{"compound": "orthorhombic carbon disulphide", "space_group": "Pbcn", "system": "at 2 GPa", "method": "optB88-vdW", "orientationally averaged effective hole mass (harmonic average) [m_0]": 0.810}
{"compound": "Sr2YO3F", "space_group": "P4/nmm", "method": "HSE06", "calculated bandgap energy [eV]": 4.6}
{"compound": "Sc2GeCl2", "space_group": "R-3m", "method": "vdW-DF3-opt2", "formation enthalpy [eV/atom]": -1.7}
{"compound": "tetragonal ScRhPtSn", "space_group": "I-4m2", "system": "+1.5% (110) biaxial strain", "method": "MVS", "average DOS within approximately ±0.2 eV of the Fermi level [states/eV per atom]": 0.363, "mean Fermi velocity ⟨v_F⟩ [10⁵ m/s]": 3.107}
{"compound": "rhombohedral caesium hexafluorobromate", "space_group": "R-3m", "method": "AM05", "formation enthalpy [eV/atom]": -1.6}
{"compound": "monoclinic triiron tetraselenide", "space_group": "C2/m", "system": "[100] axis strained uniaxially by -2%", "method": "PBEsol", "average DOS within approximately ±0.2 eV of the Fermi level [states/eV per atom]": 0.898, "degree of spin polarisation around E_F [%]": -4.80, "highest spin moment of any atom [μ_B]": 0.821, "elastic strain energy [meV per atom]": 1.454, "uniaxial stress (tension positive) [GPa]": -1.534, "observed": "unstrained Fe3Se4 (monoclinic, pseudo NiAs type, C2/m): ordered moment 2.27 μB (powder, for Fe, 4.2 K, Fe(2) site, 4(i), neutron diffraction)"}
{"compound": "tetragonal Mn4Pt5", "space_group": "I4/mmm", "method": "PBEsol", "remark": "not the ground state", "atomic volume [Å³ per atom]": 14}
{"compound": "tetragonal K2BaIrO4", "space_group": "I-4m2", "system": "+1% (001) biaxial strain", "method": "HSE06", "total magnetic moment per atom [μB per atom]": 0.0}
{"compound": "15R-silicon carbide", "system": "under +0.75% shear between [11-20] and [1-100]", "method": "PBEsol", "remark": "doubtful", "conduction-band effective mass [m_0]": 0.34, "observed": "unstrained SiC (15R, R3m): electron mass 1 m_e"}
{"compound": "tetragonal CeCoSi", "space_group": "P4/nmm", "system": "[001] axis strained uniaxially by +1.5%", "method": "LDA", "total magnetic moment per atom [μB per atom]": 0.3}
{"compound": "monoclinic K2AlGaS4", "space_group": "C2", "method": "PBEsol", "conduction-band effective mass [m_0]": 0.41}
{"compound": "tetragonal BaVSe2H", "space_group": "P4/mmm", "method": "PBEsol+DMFT", "remark": "not the ground state", "maximum PM-phase persistent d-shell moment [μ_B]": 2.083, "max. instantaneous d moment [μ_B]": 2.493}